Ga2SeS [P-3m1], sheet, 1 layer by PBEsol+D3(BJ) (remark: doubtful) -> CBM depth below vacuum 3.53 eV
Ga1 Mg2 P4 V1 [#82], neutral Ga-on-vanadium antisite defect (Ga_V), 32-atom host supercell by r2SCAN+D3(BJ)-ATM -> net spin magnetic moment per cell 1.921 μB, maximum spin magnetic moment on a single atom 0.126 μB
Ge1 Si15 [#156], neutral interstitial Si (Siᵢ), 48-atom host supercell by DFT-r2SCAN (remark: doubtful) -> net spin magnetic moment per cell 0.153 μB, maximum spin magnetic moment on a single atom 0.018 μB
ScGe2SbSe5 [P3m1], Ga substituting for Ge (site 2 of 2), 12.5% Ga by rev-vdW-DF2 -> lattice parameter a 3.950 Å, unit-cell edge length c 16.03 Å, mean dopant–neighbour distance over the 6 closest atoms 2.834 Å, volumetric strain based on volume per atom -0.273 %
β-GaS, atomically thin sheet, N = 2 layers by DFT (LDA) -> CBM depth below vacuum 4.26 eV
Ni1 Pt1 Si2 [#31] by PET-OMat-S (machine-learned potential) -> volume per atom 13.8 Å³/atom
(010) Mg1 O4 Zn3 surface [#38], t_film = 7.8 Å by PBE+D3(BJ) (remark: doubtful: it includes the strain energy of another functional's geometry) -> surface energy σ 3.15 J/m²
(110) Al1 Sb1 surface, t_film = 17.6 Å by DFT-HSE06 -> VBM depth below vacuum 5.26 eV [expt.: ionisation energy 5.15 eV (single crystal, (110) face, photoelectric threshold)]
Co1 Si1 Ti1 [#189], Ge-for-Si substitution (Ge_Si) (next to 6 Co and 3 Ti), with 16.7% germanium by LAK -> near-Fermi-level density of states (DOS, window half-width ≈ 0.4 eV) 0.631 states/eV per atom
Ga1 In3 Te4 [#6], atomically thin sheet, 1 monolayer by PET-MAD-S 1.6+D3(BJ) (machine-learned potential) -> cleaving energy 0.28 J/m²
In5AlN6 [P3m1], neutral Al-on-In antisite (site 5 of 5), 36-atom cell, from the pure elements by DFT-PBE (remark: doubtful: it includes the strain energy of another functional's geometry) -> formation enthalpy -3.03 eV
Mg3 O8 Si2 Zn1 [#164] by rigid-ion Morse (force field) -> C44 68.18 GPa, VRH Poisson's ratio 0.318, polycrystalline longitudinal sound velocity 7.001 km s⁻¹, shear sound speed (polycrystalline) 3.620 km s⁻¹, Debye temperature from elastic constants 548.1 K
In1 Sb1, neutral In-on-Sb antisite defect (In_Sb), supercell size: 32 atoms, chemical potential limit: Sb-rich by PBE+D3(BJ) (remark: doubtful) -> formation enthalpy 1.27 eV
K1 Mn1 O2 [#62] by rSCAN -> maximum spin magnetic moment on a single atom 3.549 μB
(010) Al2 Ga1 Sb3 surface [#44], t_film = 19.8 Å by DFT-PBE -> VBM depth below vacuum 4.69 eV
As1 Nb2 P1 [#7], Ti-for-Nb substitution (Ti_Nb) (site 2 of 2), 1 of 16 replaced by DFT-r2SCAN -> calculated energy gap between occupied and unoccupied states 0.000 eV